DFT results

ScBiOS2 (Ima2, orthorhombic) | vdW-DF3-opt1 (remark: doubtful) | effective mass of electrons 0.24 m₀
CsRbLiAlH6 (P3m1, trigonal) | TASK | effective mass of electrons 0.49 m₀
Ag2HgCl2Br2 (C2, monoclinic) | r²SCAN | effective mass of electrons 0.34 m₀
Sc2Se3 (scandium selenide) (R-3m, rhombohedral) | rev-vdW-DF2 | effective mass of electrons 0.58 m₀